First-principles data

| Crystal | Symmetry | System | Method | Remark | Result |
|---|---|---|---|---|---|
| bare, unpassivated (100) TiN | - | C atom (bonded to H, N and 2 C; one of 2 alike) of intact adsorbed SiH3(NiPr2), coverage 0.86 per nm² | r²SCAN on r²SCAN+rVV10 geometries | the hole is probably overscreened in this small cell | net Bader charge of the core-ionized carbon atom, core-hole charge included -0.72 e; increase in the adsorbate's Bader electron population with the core hole (an overestimate of the charge transfer) 0.40 |
| distorted form of the adsorbate-free c-TaN(100) surface | - | C atom (in C6H15NSi; bonded to 3 H and C; one of 4 alike) of reacted SiH3(NiPr2) (split into C6H16NSi (on N and Ta) and H (on Ta)), coverage 0.65 per nm² | r²SCAN on r²SCAN+rVV10 geometries | the thin slab distorts; the surface is metastable, as it has a lower form; other products may be lower | Q_Bader of C (ground state) -0.01 e; peak-to-peak variation of the initial-state carbon 1s shift among like atoms 0.68 eV |
| amorphous SiO2 with 4.1 Si-CH3 per nm² | - | C atom (in C5H2F6O2; bonded to O and 2 C, and to C of the surface) of reacted hexafluoroacetylacetone (enol) (turned into C6H5F6O2 (with CH3 from the slab, on Si)), coverage 0.69 per nm² | r²SCAN on r²SCAN+rVV10 geometries | one small patch, and a learned potential made the glass; other products may be lower | Q_Bader of C (ground state) 0.58 e; net Bader charge of the core-ionized carbon atom, core-hole charge included -0.50 e; increase in the adsorbate's Bader electron population with the core hole (an overestimate of the charge transfer) 0.57 |
| clean W(110) | - | C atom (bonded to H, N and C) of intact adsorbed pyridine, coverage 0.88 per nm² | r²SCAN on r²SCAN+rVV10 geometries | - | Q_Bader of C (ground state) 0.26 e; net Bader charge of the core-ionized carbon atom, core-hole charge included -0.81 e; increase in the adsorbate's Bader electron population with the core hole (an overestimate of the charge transfer) 0.84 |
| bare Mo(110) | - | C atom (bonded to 3 H and C; one of 2 alike) of intact adsorbed 3-hexyne, coverage 0.89 per nm² | r²SCAN on r²SCAN+rVV10 geometries | - | Q_Bader of C (ground state) -0.01 e; net Bader charge of the core-ionized carbon atom, core-hole charge included -1.08 e; increase in the adsorbate's Bader electron population with the core hole (an overestimate of the charge transfer) 0.51 |
| bare Ru(0001) | - | C atom (in C2H5; bonded to 3 H and C) of the adsorbed product of the step ZnEt2 → ZnEt* + Et*, coverage 0.99 per nm² | r²SCAN on r²SCAN+rVV10 geometries | the product may have lower forms | Q_Bader of C (ground state) 0.00 e; net Bader charge of the core-ionized carbon atom, core-hole charge included -1.08 e; increase in the adsorbate's Bader electron population with the core hole (an overestimate of the charge transfer) 0.57 |
| non-crystalline Al2O3 carrying 7.2 OH per nm² of surface | - | C atom (in a molecule with no bond to the surface; bonded to H, N and C; one of 2 alike) of intact adsorbed pyrrole, coverage 0.90 per nm² | r²SCAN on r²SCAN+rVV10 geometries | one small patch, and a learned potential made the glass; the surface is metastable, as it has a lower form; a bond of the surface opens | Q_Bader of C (ground state) 0.35 e; net Bader charge of the core-ionized carbon atom, core-hole charge included -0.77 e; increase in the adsorbate's Bader electron population with the core hole (an overestimate of the charge transfer) 0.09; peak-to-peak variation of the initial-state carbon 1s shift among like atoms 0.15 eV |
| pristine p(2×2)-reconstructed Si(100) with buckled dimers | - | C atom (bonded to H and 2 C; one of 3 alike) of intact adsorbed pyridine, coverage 0.85 per nm² | r²SCAN on r²SCAN+rVV10 geometries | - | Q_Bader of C (ground state) 0.09 e; peak-to-peak variation of the initial-state carbon 1s shift among like atoms 0.28 eV |
| clean m-HfO2(-111) | - | C atom (bonded to O and 2 C, and to O of the surface) of intact adsorbed acetylacetone (enol), coverage 0.76 per nm² | r²SCAN on r²SCAN+rVV10 geometries | at best metastable, as a reacted form is lower | Q_Bader of C (ground state) 1.01 e; net Bader charge of the core-ionized carbon atom, core-hole charge included -0.06 e; increase in the adsorbate's Bader electron population with the core hole (an overestimate of the charge transfer) 0.68 |
| pristine NiSi(010) in the Pnma setting with b as the smallest lattice parameter | - | C atom (bonded to 3 H, and to Ni of the surface) of intact adsorbed InMe3, coverage 0.89 per nm² | r²SCAN on r²SCAN+rVV10 geometries | the thin slab distorts; the surface is metastable, as it has a lower form; partly dissociated, with a bond stretched by over 18%; at best metastable, as a reacted form is lower | Q_Bader of C (ground state) -0.35 e; net Bader charge of the core-ionized carbon atom, core-hole charge included -1.16 e; increase in the adsorbate's Bader electron population with the core hole (an overestimate of the charge transfer) 0.61 |
| bare, unpassivated (110) RuAl | - | C atom (bonded to 3 H and Pt, and to 2 Ru of the surface) of intact adsorbed Pt(MeCp)Me3, coverage 1.00 per nm² | r²SCAN on r²SCAN+rVV10 geometries | partly dissociated, with a bond stretched by over 18%; at best metastable, as a reacted form is lower | Q_Bader of C (ground state) -0.33 e; net Bader charge of the core-ionized carbon atom, core-hole charge included -1.08 e; increase in the adsorbate's Bader electron population with the core hole (an overestimate of the charge transfer) 0.71 |
| bare Al(111) | - | C atom (in C8H10O2Ru; bonded to O and Ru; one of 2 alike) of the adsorbed product of the step Ru(dmbd)(CO)3 → Ru(dmbd)(CO)2* + CO* (dmbd = 2,3-dimethylbutadiene), coverage 0.91 per nm² | r²SCAN on r²SCAN+rVV10 geometries | the product may have lower forms | Q_Bader of C (ground state) 0.86 e; net Bader charge of the core-ionized carbon atom, core-hole charge included 0.18 e; increase in the adsorbate's Bader electron population with the core hole (an overestimate of the charge transfer) 0.92 |
| gaseous (hexafluoroacetylacetonato)(vinyltrimethylsilane)copper (Cu(hfac)(vtms)) | - | C atom (bonded to 2 H, C and Cu), isolated molecule | r²SCAN on r²SCAN+rVV10 geometries | - | Q_Bader of C (ground state) -0.10 e; net Bader charge of the core-ionized carbon atom, core-hole charge included -1.20 e |
| gaseous acetylacetone (enol) (Hacac) | - | C atom (bonded to H and 2 C), isolated molecule | r²SCAN on r²SCAN+rVV10 geometries | - | Q_Bader of C (ground state) 0.04 e; net Bader charge of the core-ionized carbon atom, core-hole charge included -1.29 e |
| β-Si3N4(0001) termination carrying 6.0 OH + 6.0 NH per nm² | - | C atom (in C6H18HfN3; bonded to 3 H and N; one of 6 alike) of the adsorbed product of the step O-H* + Hf(NMe2)4 → O-Hf(NMe2)3* + HNMe2, coverage 0.67 per nm² | r²SCAN on r²SCAN+rVV10 geometries | the surface is metastable, as it has a lower form; the product may have lower forms | Q_Bader of C (ground state) 0.43 e; net Bader charge of the core-ionized carbon atom, core-hole charge included -0.74 e; increase in the adsorbate's Bader electron population with the core hole (an overestimate of the charge transfer) 0.07; peak-to-peak variation of the initial-state carbon 1s shift among like atoms 0.35 eV |
| 0.25 ML O(fcc)/Ir(111)-(2×2) | - | C atom (in C10H28N5Ta; bonded to N, and to 3 Ir of the surface) of reacted Ta(NMe2)5 (split into C10H28N5Ta (on Ir and O) and 2 × H (on Ir)), coverage 0.98 per nm² | r²SCAN on r²SCAN+rVV10 geometries | other products may be lower | Q_Bader of C (ground state) 0.33 e; net Bader charge of the core-ionized carbon atom, core-hole charge included -0.51 e; increase in the adsorbate's Bader electron population with the core hole (an overestimate of the charge transfer) 1.23 |
| gaseous tetraethyltin (SnEt4) | - | C atom (bonded to 2 H, C and Sn; one of 4 alike), isolated molecule | r²SCAN on r²SCAN+rVV10 geometries | - | Q_Bader of C (ground state) -0.33 e; net Bader charge of the core-ionized carbon atom, core-hole charge included -1.17 e |
| bixbyite indium sesquioxide | #206 | C dopant on an O site, charge +4, atom: C with 2 O at 1.29 to 1.30 Å and 1 In at 2.28 Å, part of the defect | r²SCAN | metastable, as the same atoms form a lower defect | QTAIM atomic charge of C in the ground state 1.20 e |
| scandium trialuminide | #221 | C_i migration, at the highest saddle for diffusion in three dimensions, C next to 3 Al and 2 Sc | r²SCAN | - | Bader charge on C -2.68 e; carbon atomic volume V from Bader partitioning 17.4 Å^3 |
| 4H-silicon carbide | - | complex formed by a B dopant on a Si site and interstitial H, 4H polytype, charge 0, on the Si site with 4 C at 1.89 to 1.90 Å, atom: C with 1 H at 1.09 Å and 3 Si at 1.86 Å, 1.1 Å from the defect | r²SCAN | - | QTAIM atomic charge of C in the ground state -2.03 e; defect-induced change in the Bader charge on carbon 0.70 e |
| clean Cu(111) | - | C atom (in C8H8O2Ru; bonded to O and Ru, and to Cu of the surface; one of 2 alike) of reacted tricarbonyl(1,3-cyclohexadiene)ruthenium (split into C8H8O2Ru (on Cu) and CO (on Cu)), coverage 1.14 per nm² | r²SCAN on r²SCAN+rVV10 geometries | other products may be lower | Q_Bader of C (ground state) 0.85 e; net Bader charge of the core-ionized carbon atom, core-hole charge included 0.18 e; increase in the adsorbate's Bader electron population with the core hole (an overestimate of the charge transfer) 0.93 |
| bare amorphous InGaZnO4 | - | C atom (in C4H10Al; bonded to 2 H, C and Al; C-C 1.54 Å, C-Al 1.99 Å) of reacted AlEt3 (split into C4H10Al (on O) and C2H5 (on Ga)), coverage 0.86 per nm² | r²SCAN on r²SCAN+rVV10 geometries | one small patch, and a learned potential made the glass; other products may be lower | Q_Bader of C (ground state) -0.56 e; net Bader charge of the core-ionized carbon atom, core-hole charge included -1.28 e; increase in the adsorbate's Bader electron population with the core hole (an overestimate of the charge transfer) 0.13 |
| bare, unpassivated (10-10) GaN | - | C atom (in CH3; bonded to 3 H, and to Ga of the surface) of reacted SiMe3(NMe2) (split into C4H12NSi (on Ga and N) and CH3 (on Ga)), coverage 1.01 per nm² | r²SCAN on r²SCAN+rVV10 geometries | other products may be lower | Q_Bader of C (ground state) -0.43 e; net Bader charge of the core-ionized carbon atom, core-hole charge included -1.24 e; increase in the adsorbate's Bader electron population with the core hole (an overestimate of the charge transfer) 0.37 |
| p(2×2) asymmetric-dimer phase of clean Si0.5Ge0.5(100) | - | C atom (bonded to H and 2 C; one of 3 alike) of intact adsorbed pyridine, coverage 0.82 per nm² | r²SCAN on r²SCAN+rVV10 geometries | one random arrangement of the alloy | Q_Bader of C (ground state) 0.17 e; peak-to-peak variation of the initial-state carbon 1s shift among like atoms 0.28 eV |
| bare, unpassivated (10-10) AlN | - | C atom (bonded to H, N and C; one of 2 alike) of intact adsorbed pyridine, coverage 1.08 per nm² | r²SCAN on r²SCAN+rVV10 geometries | less sure, as electrons probably drifted into a level that the hole pulls down | net Bader charge of the core-ionized carbon atom, core-hole charge included -0.72 e; increase in the adsorbate's Bader electron population with the core hole (an overestimate of the charge transfer) 0.24 |
| nickel | #225 | interstitial C, ferromagnetic, most stable site, C next to 6 Ni | RPBE | - | Bader charge on C -0.80 e; carbon atomic volume V from Bader partitioning 7.2 Å^3; local magnetic moment on C 0.02 μ_B; change in total magnetic moment relative to the perfect crystal -2.9 μ_B |
| gaseous hexane | - | C atom (bonded to 2 H and 2 C; the higher in binding energy of 2 such; one of 2 alike), isolated molecule | r²SCAN on r²SCAN+rVV10 geometries | - | Q_Bader of C (ground state) 0.07 e; net Bader charge of the core-ionized carbon atom, core-hole charge included -1.10 e |
| bare, unpassivated (110) NiAl | - | C atom (bonded to 2 H and C, and to Ni of the surface; one of 2 alike) of intact adsorbed C2H4, coverage 1.08 per nm² | r²SCAN on r²SCAN+rVV10 geometries | - | Q_Bader of C (ground state) -0.25 e; net Bader charge of the core-ionized carbon atom, core-hole charge included -1.25 e; increase in the adsorbate's Bader electron population with the core hole (an overestimate of the charge transfer) 0.78 |